DD-PBE0 on HSE06 geometries gives F on O's site next to F on O's site in monoclinic ZrO2 (P21/c) (charge +1, spin 1/2, on the O site with 3 Zr at a mean 2.09 Å and the O site with 3 Zr at a mean 2.09 Å, about C1 symmetry, nucleus: Zr with 7 O at 2.05 to 2.25 Å, 3.34 Å from the atom with the most spin) a N↑ − N↓ in the atom's Voronoi cell of 0.032 electrons.